Relaxed structures from a DFT study of the etch step (*O)2SiF2 + HF(g) + H2O(g) → (*O)SiF3 + *OH + H2O(g) (HF breaking the Si-O back bond, with H2O as the proton's relay; once the site has reacted with 1 HF) on α-quartz SiO2(10-10) with 7.6 vicinal silanols per nm²

They can include metastable forms, forms that only their symmetry keeps from distorting, and reference structures, such as a clean host or a free molecule. Many lattices were held, and may come from another functional. Learned potentials proposed many of the starting structures, and made any amorphous part.

A slab (3 F, 23 H, 70 O and 30 Si atoms), relaxed in r2SCAN+rVV10 with the first 50 atoms held:
126
Lattice="11.1211 0 0 0.9374 11.7659 0 0 0 25" pbc="T T F"
O 2.27 1.44 6
O 9.13 3.794 6
O 4.869 6.147 6
O 11.729 8.5 6
O 7.468 10.853 6
H 9.507 0.821 6.15
H 1.326 1.627 6.058
H 5.245 3.174 6.15
H 8.186 3.98 6.058
H 0.985 5.527 6.15
H 3.925 6.333 6.058
H 7.845 7.88 6.15
H 10.785 8.686 6.058
H 3.584 10.234 6.15
H 6.524 11.04 6.058
O 10.154 1.363 6.607
O 5.893 3.716 6.607
O 1.633 6.069 6.607
O 8.493 8.422 6.607
O 4.232 10.776 6.607
Si 2.844 0.477 7.166
Si 9.704 2.83 7.166
Si 5.443 5.183 7.166
Si 1.182 7.536 7.166
Si 8.042 9.889 7.166
O 4.239 1.069 7.729
O 11.099 3.422 7.729
O 6.838 5.776 7.729
O 2.577 8.129 7.729
O 9.437 10.482 7.729
O 1.736 0.404 8.335
O 8.596 2.757 8.335
O 4.335 5.111 8.335
O 11.195 7.464 8.335
O 6.935 9.817 8.335
O 6.589 1.14 8.897
O 2.328 3.493 8.897
O 9.188 5.846 8.897
O 4.928 8.199 8.897
O 11.788 10.553 8.897
Si 5.005 1.33 9.123
Si 0.744 3.684 9.123
Si 7.604 6.037 9.123
Si 3.343 8.39 9.123
Si 10.203 10.743 9.123
Si 8.002 1.723 9.425
Si 3.741 4.076 9.425
Si 10.601 6.429 9.425
Si 6.34 8.782 9.425
Si 2.079 11.135 9.425
O 9.008 0.483 9.65
O 4.745 2.834 9.658
O 0.48 5.186 9.655
O 7.347 7.544 9.652
O 3.082 9.896 9.659
O 4.419 0.258 10.169
O 11.317 2.617 10.216
O 7.048 4.986 10.211
O 2.786 7.349 10.224
O 9.671 9.7 10.233
O 0.998 0.144 10.842
O 7.802 2.504 10.82
O 3.549 4.871 10.813
O 10.409 7.216 10.818
O 6.108 9.555 10.819
Si 0.674 1.642 11.413
Si 7.484 3.982 11.394
Si 3.182 6.328 11.409
Si 10.054 8.675 11.416
Si 5.767 11.035 11.376
O 2.042 2.226 12.041
O 8.83 4.549 12.095
H 3.669 11.196 12.075
O 7.108 11.601 12.068
O 4.484 6.906 12.185
O 11.351 9.22 12.226
O 6.249 3.894 12.424
O 1.908 6.196 12.388
O 8.765 8.539 12.379
O 4.544 10.993 12.435
O 10.591 1.507 12.481
O 9.506 11.675 13.151
Si 7.001 0.179 13.397
O 4.338 2.336 13.395
O 11.137 4.627 13.395
O 6.846 7.007 13.385
Si 2.731 2.535 13.486
Si 9.553 4.882 13.501
Si 5.257 7.161 13.573
Si 9.965 0.589 13.657
Si 5.802 2.952 13.669
Si 1.474 5.289 13.667
Si 8.31 7.649 13.653
O 2.462 9.257 13.665
Si 0.867 9.547 13.674
O 6.839 1.724 13.803
O 2.544 4.103 13.853
O 9.344 6.436 13.875
O 11.854 11.11 14.028
O 4.992 8.668 14.111
O 1.999 1.549 14.506
O 7.429 10.985 14.63
O 8.953 3.935 14.69
O 4.761 6.11 14.724
Si 3.683 9.373 14.705
O 11.357 8.61 14.847
H 8.01 4.008 14.937
H 6.502 11.074 14.89
O 9.764 1.428 15.023
H 9.463 2.366 14.96
O 6.021 3.784 15.042
O 1.604 6.177 15.011
H 3.845 6.157 15.044
O 8.458 8.544 14.996
H 10.399 8.634 15.041
H 8.061 9.444 14.967
H 5.551 4.644 15.09
H 1.103 7.011 15.085
F 4.082 10.818 15.174
H 2.23 1.482 15.459
F 3.241 8.623 16.025
H 10.577 0.958 16.497
F 2.292 1.331 17.086
H 1.349 1.068 17.23
O 11.055 0.701 17.318
H 11.859 11.519 17.422

A slab (3 F, 23 H, 70 O and 30 Si atoms), relaxed in r2SCAN+rVV10 with the first 50 atoms held:
126
Lattice="11.1211 0 0 0.9374 11.7659 0 0 0 25" pbc="T T F"
O 2.27 1.44 6
O 9.13 3.794 6
O 4.869 6.147 6
O 11.729 8.5 6
O 7.468 10.853 6
H 9.507 0.821 6.15
H 1.326 1.627 6.058
H 5.245 3.174 6.15
H 8.186 3.98 6.058
H 0.985 5.527 6.15
H 3.925 6.333 6.058
H 7.845 7.88 6.15
H 10.785 8.686 6.058
H 3.584 10.234 6.15
H 6.524 11.04 6.058
O 10.154 1.363 6.607
O 5.893 3.716 6.607
O 1.633 6.069 6.607
O 8.493 8.422 6.607
O 4.232 10.776 6.607
Si 2.844 0.477 7.166
Si 9.704 2.83 7.166
Si 5.443 5.183 7.166
Si 1.182 7.536 7.166
Si 8.042 9.889 7.166
O 4.239 1.069 7.729
O 11.099 3.422 7.729
O 6.838 5.776 7.729
O 2.577 8.129 7.729
O 9.437 10.482 7.729
O 1.736 0.404 8.335
O 8.596 2.757 8.335
O 4.335 5.111 8.335
O 11.195 7.464 8.335
O 6.935 9.817 8.335
O 6.589 1.14 8.897
O 2.328 3.493 8.897
O 9.188 5.846 8.897
O 4.928 8.199 8.897
O 11.788 10.553 8.897
Si 5.005 1.33 9.123
Si 0.744 3.684 9.123
Si 7.604 6.037 9.123
Si 3.343 8.39 9.123
Si 10.203 10.743 9.123
Si 8.002 1.723 9.425
Si 3.741 4.076 9.425
Si 10.601 6.429 9.425
Si 6.34 8.782 9.425
Si 2.079 11.135 9.425
O 9.01 0.484 9.646
O 4.745 2.835 9.655
O 0.481 5.187 9.655
O 7.346 7.543 9.654
O 3.083 9.897 9.659
O 4.452 0.264 10.191
O 0.209 2.617 10.217
O 7.057 4.987 10.218
O 2.772 7.348 10.214
O 9.659 9.696 10.225
O 1.006 0.146 10.843
O 7.806 2.503 10.819
O 3.54 4.871 10.812
O 10.384 7.211 10.817
O 6.102 9.553 10.821
Si 0.686 1.647 11.418
Si 7.499 3.981 11.398
Si 3.15 6.324 11.399
Si 10.051 8.676 11.408
Si 5.744 11.023 11.405
H 3.603 11.168 11.922
O 2.061 2.211 12.052
O 8.846 4.542 12.101
O 4.44 6.903 12.191
O 11.369 9.206 12.186
O 7.041 11.537 12.198
O 6.273 3.889 12.435
O 1.863 6.192 12.359
O 8.786 8.564 12.411
O 4.44 10.978 12.372
O 10.624 1.544 12.498
O 9.527 11.714 13.017
O 4.35 2.332 13.348
O 6.828 7.004 13.326
Si 7.046 0.168 13.441
O 11.127 4.64 13.443
Si 2.756 2.558 13.485
Si 9.538 4.874 13.526
Si 5.249 7.201 13.543
Si 9.96 0.597 13.638
Si 8.286 7.641 13.64
Si 0.856 9.542 13.642
Si 5.808 2.941 13.669
Si 1.467 5.303 13.662
O 2.437 9.176 13.663
O 6.833 1.712 13.84
O 2.55 4.126 13.822
O 9.312 6.432 13.887
O 11.883 11.114 13.949
O 5.016 8.738 14.028
Si 3.688 9.398 14.637
O 2.077 1.72 14.673
O 8.933 3.939 14.712
O 7.669 10.976 14.716
O 4.772 6.213 14.762
O 11.323 8.613 14.809
H 2.347 0.814 14.859
H 8.079 9.495 14.888
O 9.709 1.36 15.016
H 9.445 2.3 15.002
O 5.973 3.795 15.038
H 7.991 4.004 14.957
O 1.649 6.208 14.992
H 3.831 6.208 15.015
O 8.319 8.523 15.005
H 5.516 4.66 15.061
H 1.123 7.026 15.079
H 10.39 8.685 15.067
F 3.914 10.896 15.062
H 7.068 11.206 15.466
F 3.4 8.658 16.012
H 7.063 8.326 16.407
F 6.195 11.025 16.816
H 5.595 8.08 16.874
H 6.227 10.051 16.979
O 6.394 8.584 17.07

A slab (3 F, 21 H, 69 O and 30 Si atoms), relaxed in r2SCAN+rVV10 with the first 50 atoms held:
123
Lattice="11.1211 0 0 0.9374 11.7659 0 0 0 25" pbc="T T F"
O 2.27 1.44 6
O 9.13 3.794 6
O 4.869 6.147 6
O 11.729 8.5 6
O 7.468 10.853 6
H 9.507 0.821 6.15
H 1.326 1.627 6.058
H 5.245 3.174 6.15
H 8.186 3.98 6.058
H 0.985 5.527 6.15
H 3.925 6.333 6.058
H 7.845 7.88 6.15
H 10.785 8.686 6.058
H 3.584 10.234 6.15
H 6.524 11.04 6.058
O 10.154 1.363 6.607
O 5.893 3.716 6.607
O 1.633 6.069 6.607
O 8.493 8.422 6.607
O 4.232 10.776 6.607
Si 2.844 0.477 7.166
Si 9.704 2.83 7.166
Si 5.443 5.183 7.166
Si 1.182 7.536 7.166
Si 8.042 9.889 7.166
O 4.239 1.069 7.729
O 11.099 3.422 7.729
O 6.838 5.776 7.729
O 2.577 8.129 7.729
O 9.437 10.482 7.729
O 1.736 0.404 8.335
O 8.596 2.757 8.335
O 4.335 5.111 8.335
O 11.195 7.464 8.335
O 6.935 9.817 8.335
O 6.589 1.14 8.897
O 2.328 3.493 8.897
O 9.188 5.846 8.897
O 4.928 8.199 8.897
O 11.788 10.553 8.897
Si 5.005 1.33 9.123
Si 0.744 3.684 9.123
Si 7.604 6.037 9.123
Si 3.343 8.39 9.123
Si 10.203 10.743 9.123
Si 8.002 1.723 9.425
Si 3.741 4.076 9.425
Si 10.601 6.429 9.425
Si 6.34 8.782 9.425
Si 2.079 11.135 9.425
O 0.49 5.192 9.648
O 9.01 0.484 9.65
O 4.743 2.835 9.655
O 7.342 7.542 9.654
O 3.079 9.891 9.662
O 4.42 0.263 10.186
O 0.21 2.635 10.234
O 7.064 4.993 10.222
O 2.802 7.35 10.24
O 9.614 9.686 10.192
O 0.945 0.143 10.823
O 7.817 2.515 10.815
O 3.608 4.882 10.824
O 10.397 7.216 10.814
O 6.094 9.557 10.819
Si 0.689 1.632 11.414
Si 7.533 3.995 11.398
Si 3.189 6.318 11.416
Si 10.004 8.677 11.385
Si 5.897 11.068 11.367
O 7.322 11.663 11.853
O 2.091 2.176 12.016
O 8.89 4.55 12.086
O 11.293 9.275 12.148
O 4.386 7.008 12.296
O 1.899 6.164 12.373
O 8.723 8.519 12.353
O 10.642 1.544 12.522
O 6.316 3.937 12.453
O 4.903 11.068 12.649
H 4.117 10.498 12.682
H 2.83 8.47 12.884
O 9.622 11.624 13.184
Si 7.113 0.17 13.273
O 4.421 2.311 13.276
O 2.577 9.317 13.268
Si 2.82 2.486 13.435
O 6.827 6.976 13.375
O 11.156 4.64 13.458
Si 9.566 4.88 13.521
Si 0.982 9.571 13.51
Si 5.874 2.914 13.634
Si 8.294 7.642 13.647
Si 10.067 0.58 13.699
O 6.939 1.709 13.708
Si 1.515 5.246 13.669
Si 5.256 7.126 13.66
O 2.567 4.039 13.812
O 9.337 6.439 13.875
O 0.909 11.114 13.945
H 6.381 10.906 14.243
O 5.039 8.603 14.32
O 7.341 10.953 14.384
O 2.205 1.595 14.624
H 2.44 0.668 14.727
O 8.972 3.927 14.697
O 11.592 8.57 14.698
O 4.755 6.032 14.762
H 8.026 9.45 14.919
H 9.571 2.291 15.046
H 8.032 3.971 14.951
H 3.808 6.031 15.007
O 1.769 6.14 14.997
O 8.408 8.548 14.978
H 10.67 8.62 14.996
O 9.862 1.361 15.076
O 6.032 3.678 15.055
H 5.557 4.53 15.126
H 1.324 7.01 15.058
F 4.206 10.748 15.478
Si 4.475 9.21 15.687
F 3.154 8.517 16.158
F 5.535 9.081 16.829

A slab (3 F, 21 H, 69 O and 30 Si atoms), relaxed in r2SCAN+rVV10 with the first 50 atoms held:
123
Lattice="11.1211 0 0 0.9374 11.7659 0 0 0 25" pbc="T T F"
O 2.27 1.44 6
O 9.13 3.794 6
O 4.869 6.147 6
O 11.729 8.5 6
O 7.468 10.853 6
H 9.507 0.821 6.15
H 1.326 1.627 6.058
H 5.245 3.174 6.15
H 8.186 3.98 6.058
H 0.985 5.527 6.15
H 3.925 6.333 6.058
H 7.845 7.88 6.15
H 10.785 8.686 6.058
H 3.584 10.234 6.15
H 6.524 11.04 6.058
O 10.154 1.363 6.607
O 5.893 3.716 6.607
O 1.633 6.069 6.607
O 8.493 8.422 6.607
O 4.232 10.776 6.607
Si 2.844 0.477 7.166
Si 9.704 2.83 7.166
Si 5.443 5.183 7.166
Si 1.182 7.536 7.166
Si 8.042 9.889 7.166
O 4.239 1.069 7.729
O 11.099 3.422 7.729
O 6.838 5.776 7.729
O 2.577 8.129 7.729
O 9.437 10.482 7.729
O 1.736 0.404 8.335
O 8.596 2.757 8.335
O 4.335 5.111 8.335
O 11.195 7.464 8.335
O 6.935 9.817 8.335
O 6.589 1.14 8.897
O 2.328 3.493 8.897
O 9.188 5.846 8.897
O 4.928 8.199 8.897
O 11.788 10.553 8.897
Si 5.005 1.33 9.123
Si 0.744 3.684 9.123
Si 7.604 6.037 9.123
Si 3.343 8.39 9.123
Si 10.203 10.743 9.123
Si 8.002 1.723 9.425
Si 3.741 4.076 9.425
Si 10.601 6.429 9.425
Si 6.34 8.782 9.425
Si 2.079 11.135 9.425
O 9.006 0.483 9.646
O 4.743 2.832 9.658
O 0.48 5.186 9.652
O 7.347 7.546 9.653
O 3.087 9.897 9.664
O 4.409 0.267 10.177
O 0.213 2.617 10.224
O 7.023 4.978 10.187
O 2.75 7.342 10.202
O 9.721 9.705 10.258
O 1.015 0.149 10.845
O 7.788 2.5 10.816
O 3.53 4.866 10.812
O 10.415 7.211 10.82
O 6.121 9.566 10.818
Si 0.644 1.636 11.435
Si 7.45 3.98 11.378
Si 3.169 6.332 11.396
Si 10.113 8.674 11.436
Si 5.776 11.045 11.367
H 3.642 11.109 12.021
O 1.982 2.201 12.145
O 8.782 4.563 12.074
O 4.493 6.955 12.084
O 7.067 11.622 12.118
O 11.438 9.148 12.26
O 6.206 3.877 12.389
O 1.943 6.198 12.429
O 8.827 8.593 12.405
O 4.515 10.937 12.409
O 10.527 1.489 12.453
O 6.86 7.007 13.19
O 9.462 11.669 13.205
O 11.102 4.622 13.285
H 4.748 9.485 13.289
O 4.296 2.367 13.393
Si 5.288 7.281 13.446
Si 6.965 0.195 13.456
Si 9.527 4.887 13.469
Si 2.697 2.561 13.566
Si 8.287 7.644 13.602
Si 9.932 0.603 13.68
Si 5.764 2.982 13.667
Si 1.404 5.306 13.68
O 6.782 1.742 13.848
O 9.327 6.442 13.849
Si 11.858 9.524 13.782
O 5.064 8.811 13.928
O 2.443 4.106 13.954
O 11.862 11.123 13.96
O 2.292 9.123 14.145
O 4.818 6.279 14.648
O 2.099 1.641 14.745
O 8.95 3.955 14.674
O 7.373 10.991 14.669
H 2.431 0.751 14.897
H 8.018 4.044 14.945
O 11.017 8.683 14.875
H 7.902 9.404 14.944
H 6.428 10.99 14.866
O 9.769 1.429 15.032
H 9.495 2.367 14.994
O 5.964 3.869 15.004
H 5.53 4.75 15.004
O 1.33 6.208 15.013
O 8.29 8.501 14.979
H 10.054 8.756 15.044
H 0.714 6.961 15.051
H 4.135 6.596 15.254
F 4 10.716 15.422
Si 2.988 9.5 15.546
F 3.691 8.275 16.237
F 1.923 10.005 16.582
